Simulation summary

crystal	symmetry	functional	result
Ge2As2Te5	P-3m1	r2SCAN+rVV10	single-crystal elastic constant C11 103 GPa; single-crystal elastic constant C12 21.4 GPa; single-crystal elastic constant C13 23.4 GPa; single-crystal elastic constant C33 42.9 GPa; single-crystal elastic constant C44 31.0 GPa; single-crystal elastic constant C14 -14.2 GPa
Sn5Se6	C2/m	r2SCAN+rVV10	single-crystal elastic constant C46 12.1 GPa
C14H34N4O4	P-1	r2SCAN+rVV10	single-crystal elastic constant C45 4.2 GPa; single-crystal elastic constant C46 6.0 GPa; single-crystal elastic constant C56 4.4 GPa
Ba-Cu-Ag compound Ba3CuAg	C2/m	r2SCAN+rVV10	single-crystal elastic constant C46 0.0 GPa